First-principles data

Calculations on Cs2KInCl4 (space group P2/m) with HLE16 yield a CBM effective mass of 1.01 m_0.
Calculations on I1 In2 La1 O4 (space group P4/mmm) with HSE yield a CBM effective mass of 0.17 m_0.
With GGA-PBEsol, we obtain for Ge2 Pb1 S1 Se1 Te1 (space group I4mm) a CBM effective mass of 0.20 m_0.
Calculations on B1 Ba1 O3 Rb1 (space group C2/m) with HSE yield a CBM effective mass of 0.56 m_0.